First-principles data

formula & space group & theory & n-type doping limit below the conduction-band bottom [eV] & p-type doping limit above the valence-band top [eV] \\
\hline
potassium bismuthate & P-31c, #163 & the study of doping limits (r²SCAN, against HSE06's band edges) & -1.40 & 2.11 \\